Computed values

At the PBE+D3(BJ) level, a sheet of In2SeS (P63mc) (1 layer) shows an average nearest-neighbor distance of 2.599 Å, a separation of the outermost nuclei along the surface normal of 5.289 Å and a cell length a of 3.949 Å.
According to GGA-PBEsol, I substituting for Se in MnSe (C2/m) (under +2% of biaxial strain in the (11-20) plane, 1 in 18) has a cell length a of 6.596 Å, a unit cell dimension b of 3.702 Å, a length of lattice vector c of 3.813 Å, an average bond length at the dopant site (6 nearest neighbors) of 2.937 Å and a ΔV_atom/V_atom of 0.204 %.